Simulation summary

When SiO2 [P-1] is calculated with r²SCAN + spin-orbit coupling, the valence-band spin splitting Δ_v is 0.00 meV, the k-linear spin-splitting coefficient of the valence band is 0.00 eV Å, the CB spin splitting is 0.00 meV and the spin-splitting coefficient α for conduction electrons is 0.00 eV Å.

When Rb2Pb2Ge2O7 [No. 164] is calculated with r²SCAN + spin-orbit coupling, the valence-band spin splitting Δ_v is 0.00 meV, the k-linear spin-splitting coefficient of the valence band is 0.00 eV Å, the CB spin splitting is 0.00 meV and the spin-splitting coefficient α for conduction electrons is 0.00 eV Å.

We ran r²SCAN + spin-orbit coupling on Na2Ag2HgCl6 [No. 12] and found that its valence-band spin splitting Δ_v is 0.00 meV, its k-linear spin-splitting coefficient of the valence band is 0.00 eV Å, its CB spin splitting is 0.00 meV and its spin-splitting coefficient α for conduction electrons is 0.00 eV Å.

When CsRb2CdBr5 [No. 140] is calculated with r²SCAN + spin-orbit coupling, the valence-band spin splitting Δ_v is 0.00 meV, the k-linear spin-splitting coefficient of the valence band is 0.00 eV Å, the CB spin splitting is 0.00 meV and the spin-splitting coefficient α for conduction electrons is 0.00 eV Å.

When C14H14Cl2HgN2O [P-1] is calculated with r²SCAN + spin-orbit coupling, the valence-band spin splitting Δ_v is 0.00 meV, the k-linear spin-splitting coefficient of the valence band is 0.00 eV Å, the CB spin splitting is 0.00 meV and the spin-splitting coefficient α for conduction electrons is 0.00 eV Å.

We ran r²SCAN + spin-orbit coupling on C36H30Cl4O2P2Ti [No. 2] and found that its valence-band spin splitting Δ_v is 0.00 meV, its k-linear spin-splitting coefficient of the valence band is 0.00 eV Å, its CB spin splitting is 0.00 meV and its spin-splitting coefficient α for conduction electrons is 0.00 eV Å.

When BaHf(PO4)2 [C2/m] is calculated with r²SCAN + spin-orbit coupling, the valence-band spin splitting Δ_v is 0.00 meV, the k-linear spin-splitting coefficient of the valence band is 0.00 eV Å, the CB spin splitting is 0.00 meV and the spin-splitting coefficient α for conduction electrons is 0.00 eV Å.

When C4H10TeS2Br4 [P1] is calculated with r²SCAN + spin-orbit coupling, the valence-band spin splitting Δ_v is 68 meV, the CB spin splitting is 74 meV and the spin-splitting coefficient α for conduction electrons is 0.34 eV Å.

When CsLiP2O6 [No. 43] is calculated with r²SCAN + spin-orbit coupling, the valence-band spin splitting Δ_v is 1 meV and the CB spin splitting is 0.00 meV.

When Cs2AgAlCl6 [No. 164] is calculated with r²SCAN + spin-orbit coupling, the valence-band spin splitting Δ_v is 0.00 meV, the k-linear spin-splitting coefficient of the valence band is 0.00 eV Å, the CB spin splitting is 0.00 meV and the spin-splitting coefficient α for conduction electrons is 0.00 eV Å.

We ran r²SCAN + spin-orbit coupling on K2PdBr2Cl4 [No. 139] and found that its valence-band spin splitting Δ_v is 0.00 meV, its k-linear spin-splitting coefficient of the valence band is 0.00 eV Å, its CB spin splitting is 0.00 meV and its spin-splitting coefficient α for conduction electrons is 0.00 eV Å.

When C7H10Al3FNO12P3 [No. 2] is calculated with r²SCAN + spin-orbit coupling, the valence-band spin splitting Δ_v is 0.00 meV, the k-linear spin-splitting coefficient of the valence band is 0.00 eV Å, the CB spin splitting is 0.00 meV and the spin-splitting coefficient α for conduction electrons is 0.00 eV Å.

When LiRaYS3 [No. 63] is calculated with r²SCAN + spin-orbit coupling, the valence-band spin splitting Δ_v is 0.00 meV, the k-linear spin-splitting coefficient of the valence band is 0.00 eV Å, the CB spin splitting is 0.00 meV and the spin-splitting coefficient α for conduction electrons is 0.00 eV Å.

We ran r²SCAN + spin-orbit coupling on Au(HF2)F4 [C2] and found that its valence-band spin splitting Δ_v is 77 meV and its CB spin splitting is 3 meV.

When CsTlSnO3 [No. 15] is calculated with r²SCAN + spin-orbit coupling, the valence-band spin splitting Δ_v is 0.00 meV, the k-linear spin-splitting coefficient of the valence band is 0.00 eV Å, the CB spin splitting is 0.00 meV and the spin-splitting coefficient α for conduction electrons is 0.00 eV Å.

When BaZnOSe [No. 63] is calculated with r²SCAN + spin-orbit coupling, the valence-band spin splitting Δ_v is 0.00 meV, the k-linear spin-splitting coefficient of the valence band is 0.00 eV Å, the CB spin splitting is 0.00 meV and the spin-splitting coefficient α for conduction electrons is 0.00 eV Å.